At the r2SCAN+SOC level, rhombohedral ordered Cs0.8Li0.2I in R-3m, No. 166 (remark: doubtful: it includes the strain energy of another functional's geometry) shows a formation energy of -1.75 eV atom⁻¹.